{"formula": "Nb2 Te1", "sg": "P4/nmm", "case": "nanosheet, 2 layers", "xc": "r2SCAN+D3(BJ)-ATM", "DOS within ~0.2 eV of E_F [states/eV per atom]": 0.667}
{"formula": "Cu3 La4 O4 S4", "sg": "Fmm2", "case": "neutral vacancy on the copper sublattice (V_Cu) (site 2 of 2), 30-atom cell, from the pure elements", "xc": "DFT-PBEsol", "remark": "doubtful: it relaxed to a cell whose proportions differ from the given one's by over 8%", "E_f [eV]": 1.09}